Task: estimate the rigid-ion Morse (force field) result for Mg3ZnO4 (P2_1/m, no. 11).
Answer: volume 9.4 Å³ per atom

Q: What does HSE06@PBE give for HfZr3SSe7 (P3m1, no. 156)?
A: The theoretical band gap is 0.97 eV.